Simulation summary

rhombohedral barium manganese oxide (Ba<sub>3</sub>Mn<sub>2</sub>O<sub>8</sub>) (R-3m, #166)
functional: Boltzmann equation in r²SCAN
share of the lattice thermal conductivity that is tunnelling between modes at 300 K by the Boltzmann equation in r2SCAN: 25.61 %
mean width of the phonons, as a share of their frequency, at 300 K by the Boltzmann equation in r2SCAN: 6.51 %

orthorhombic Y-Ni-Pt compound Y<sub>6</sub>Ni<sub>2</sub>Pt (Immm, #71)
functional: linear response in r²SCAN
electron-phonon coupling λ: 0.49

orthorhombic barium manganese selenide (BaMnSe<sub>2</sub>) (Pnma, #62), (101) face
functional: r²SCAN+rVV10
ionization potential: 4.83 eV

tetragonal Lu<sub>2</sub>O<sub>6</sub>Te (P4<sub>2</sub>/mnm, #136)
functional: r2SCAN meta-GGA
bulk modulus: 178 GPa

Fe2Co2Al (R-3m), (01-18) surface
functional: r2SCAN meta-GGA
work function: 4.44 eV

tetragonal zinc indium aluminum sulfide (ZnInAlS<sub>4</sub>) (I-4, #82)
functional: r2SCAN meta-GGA
remark: without LO-TO splitting
top optical phonon: 446 cm⁻¹

rock-salt ScN (Fm-3m)
functional: AMSET without the carriers' screening of phonons (r²SCAN's bands fitted to HSE06's, with spin-orbit coupling)
mobility of holes at 600 K by AMSET: 47 cm²/(V s)
peak power factor with holes at 600 K by AMSET: 15.6 μW/(cm K²)
Seebeck coefficient with 10¹⁹ holes per cm³ at 600 K by AMSET: 327 μV/K
peak figure of merit with holes at 600 K for an assumed lattice: 0.58
mobility of holes at 600 K by AMSET along the second-best axis: 47 cm²/(V s)
rate at which polar phonons scatter holes in the pure crystal at 600 K: 79.2 per ps

YInTe3 (Cmc21)
functional: HSE06+D3
highest vibration at Γ, without the longitudinal shift, in HSE06: 200 cm⁻¹
share of the strongest infrared line in the strength of all, in HSE06: 34 %
strength of the strongest infrared line in HSE06: 386 km/mol per formula unit
strength per volume of all the infrared lines in HSE06: 6.99 km/mol per Å³

monoclinic CrGe<sub>2</sub>NaO<sub>6</sub> (C2/c, #15)
functional: r²SCAN+U
remark: the magnetic order is undecided
largest atomic moment: 2.43 μB
magnetisation: 0.31 T
lead of parallel spins over the best other order: 0.0 meV per magnetic atom

monoclinic SbSeTe (C2/m, #12)
functional: r²SCAN+rVV10
bulk modulus: 26 GPa

δ3-MoN
functional: r2SCAN meta-GGA
density: 9.09 g/cm³
cohesive energy: 5.72 eV/atom
states at Fermi level: 0.34 per eV per atom
observed: MoN (hexagonal): density = 9.18 g/cm³ (theoretical density)

trigonal calcium silver selenide (CaAg<sub>2</sub>Se<sub>2</sub>) (P-3m1, #164)
functional: an optimally tuned hybrid (PBE-based, with a spin-orbit correction)
calculated excess of the least direct gap over the band gap, by the optimally tuned hybrid: 0.00 eV

monoclinic calcium molybdenum oxide (Ca<sub>3</sub>MoO<sub>6</sub>) (P2<sub>1</sub>/c, #14)
functional: r2SCAN meta-GGA
energy of formation: -2.93 eV per atom

tetragonal ordered CaHg<sub>0.5</sub>Zn<sub>0.5</sub>S<sub>2</sub> (I-42m, #121)
functional: HSE06 hybrid DFT
calculated least direct gap: 2.67 eV

triclinic Ta-Ni compound Ta<sub>3</sub>Ni<sub>7</sub> (1-32) (P-1, #2), non-spin-polarized
functional: r²SCAN+rVV10
surface energy: 2.99 J/m²

orthorhombic Mg-Ag compound MgAg<sub>2</sub> (Cmcm, #63)
functional: phonons alone in r²SCAN, at 300 K
mean free path of electrons at 300 K in r2SCAN, with any correction for spin-orbit coupling: 24.0 nm
phonon-limited resistivity at 300 K in r2SCAN, with any correction for spin-orbit coupling: 4.19 μΩ cm

cubic titanium tungsten nitride (Ti<sub>7</sub>WN<sub>8</sub>) (Fm-3m, #225)
functional: r2SCAN meta-GGA
volume: 9.5 Å³ per atom

hollandite KO<sub>8</sub>Ti<sub>4</sub>
functional: r2SCAN meta-GGA
remark: the magnetic order is undecided
largest atomic moment: 0.18 μB
magnetisation: 0.08 T
size of the spin polarisation at Fermi level: 100 %
lead of parallel spins over the best other order: 3 meV per magnetic atom

tetragonal Ge<sub>2</sub>O<sub>6</sub>Ti (110) (P4<sub>2</sub>/mnm, #136)
functional: r2SCAN meta-GGA
surface energy: 0.91 J/m²

orthorhombic Y-Sn compound YSn<sub>2</sub> (Cmmm, #65)
functional: r²SCAN, for the best-conducting or the mean polarisation
remark: above a zero of ε1 at 1.13 eV that is too damped to count
energy of the lowest plasmon for the best-conducting or the mean polarisation: 13.83 eV

KCaBiCl6 (P-31c), (11-24) surface
functional: r2SCAN meta-GGA
surface energy: 0.22 J/m²

tetragonal titanium tin oxide (TiSn<sub>4</sub>O<sub>10</sub>) (P-42<sub>1</sub>m, #113)
functional: r²SCAN+rVV10
density: 6.47 g/cm³
energy above competing phases: 18 meV/atom
cohesive energy: 5.37 eV/atom

cubic lead magnesium oxide (PbMg<sub>2</sub>O<sub>4</sub>) (Fd-3m, #227)
functional: r2SCAN meta-GGA
density: 6.39 g/cm³
energy above competing phases: -2 meV/atom
cohesive energy: 4.63 eV/atom

hexagonal Lu<sub>2</sub>NS (P6<sub>3</sub>/mmc, #194)
functional: r2SCAN meta-GGA
density: 10.12 g/cm³
energy above competing phases: 16 meV/atom
cohesive energy: 6.15 eV/atom
states at Fermi level: 0.33 per eV per atom